Computed values

According to r2SCAN+D3(BJ), a sheet of WMo2S3Te3 (Cm) (2 layers) (remark: doubtful) has a WF of 5.94 eV.

At the r²SCAN level, Hf substituting for Ta in Ta3Ni (Pm-3n) (1 in 24) shows a DOS near E_F (about ±0.4 eV) of 0.910 states/eV per atom.

According to DFT-LDA, CoAsO₄(1 1 0) (Imma) (film thickness 10.0 Å) has a calculated E_g (direct) of 0.572 eV.

According to PET-OMat-S (machine-learned potential), Zn₄Rh₈CdMgGe₂ (I4/mmm) has an average volume per atom of 14.4 Å3/atom.

At the r²SCAN level, TiFe2Al5 (I4/mmm) shows a cell length a of 3.843 Å, a lattice parameter c of 15.29 Å, a mass density of 4.330 g/cm3, an average nearest-neighbor distance ⟨d_NN⟩ of 2.609 Å and a minimum atomic pair distance r_min of 2.572 Å.

At the GGA-PBEsol level, Ag₃Rh₂Mg₄ (P3̄m1) shows an average volume per atom of 16.0 Å3/atom.

At the GGA-PBEsol level, a neutral Nᵢ center in Hf₅TiC₅N (P2/m) (24-site supercell, all Δμ = 0 relative to the elemental phases) shows an energy of formation of 2.96 eV.

At the GGA-PBEsol level, PtCo₂Rh(1 0 0) (I4̄m2) (film thickness 5.5 Å) (remark: doubtful) shows a spin polarization P close to the Fermi level of -51.64 %.

According to GGA-PBEsol, PdHfSi(0 0 1) (Pnma) (film thickness 11.3 Å) has a WF of 3.97 eV.

According to HSE, Al₄Ti₂Y(1 0 0) (I4/mmm) (film thickness 10.3 Å) has a WF of 4.45 eV.

According to r²SCAN, CdSc₂ (Fmmm) has a DOS near E_F (about ±0.4 eV) of 1.187 states/eV per atom.

According to GGA-PBEsol, a neutral V_Cl center (site 1 of 3) in a sheet of CoAgCl₃ (supercell of 20 atoms) (remark: not the ground state) has a calculated E_LUMO − E_HOMO of 0.102 eV.

At the vdW-DF2 level, a (10-10) film of Ta2Fe3Co (about 12 Å thick (on the ordered crystal's own axes), with Mn for the outermost Fe) shows a WF of 4.60 eV.

At the GGA-PBEsol level, a (112̄0) surface slab of NiPd (about 8 Å thick, with iron in place of the outermost palladium) shows a WF of 4.26 eV.

At the GGA-PBEsol level, the (10-10) surface of Ti6CoS2 (P-62m) (17.3 Å film) shows a DOS near E_F (about ±0.2 eV) of 0.801 states/eV per atom, a spin polarization P close to the Fermi level of 3.76 % and a maximum site-projected spin moment of 0.446 μ_B.

At the r²SCAN level, a neutral Sr_Y center in Pb₆YSr (Fm3̄m) (32-site supercell, all Δμ = 0 relative to the elemental phases) shows an energy of formation of -0.38 eV.

At the r²SCAN level, a neutral V_F center (4-fold site) in SrCsF₃ (P4/mbm) (supercell of 40 atoms) shows an average outward breathing displacement of the defect's nearest neighbours of -0.004 Å and a max. displacement of host atoms of 0.181 Å.

At the PBEsol+DMFT level, FeNi6 (I4/mmm) shows a maximum dynamically screened moment of a d shell in the paramagnetic state of 2.189 μ_B and a maximum equal-time d-shell moment of 2.586 μ_B.

According to r²SCAN, Hf₃Ca₂O₈(1 1 0) (C2/m) (film thickness 16.4 Å) has an EA of 1.83 eV.

According to PET-OMAD-S (machine-learned potential), In2PAs (Pca21) has an average volume per atom of 24.3 Å3/atom.

According to r²SCAN, InAl₅Co₈Mn₂ (P2/m) has a mean nearest-neighbour (NN) distance of indium for a coordination number of 8 of 2.540 Å and a mean nearest-neighbour (NN) distance of aluminum for a coordination number of 8 of 2.486 Å.

According to HSE, Cu₄PtLa (P6̄m2) has a DOS near E_F (about ±0.4 eV) of 0.377 states/eV per atom.

According to r2SCANh, a Co_C center (site 1 of 2) in graphite (C) (P6₃/mmc) (2.08% Co substitution) has a calculated E_LUMO − E_HOMO of 0.000 eV.

At the vdW-DF2 level, a Ga_Si center (site 3 of 5) in Si₅C (P2/m) (1-in-20 replacement) shows a DOS near E_F (about ±0.4 eV) of 0.150 states/eV per atom.